Simulation summary

Within r2SCAN+rVV10, the etch step (*O)SiF3 + HF(g) → *OH + SiF4(g) (HF breaking the last Si-O back bond, with a neighbouring group of the surface as the proton's relay; once the site has reacted with 2 HF) on α-cristobalite SiO2(101) with 4.9 single silanols per nm² (1.63 nm² cell) is found to have a length of the new O-H bond in the product (shorter of two) of 0.96 Å and a length of the new O-H bond in the product (longer of two) of 0.98 Å.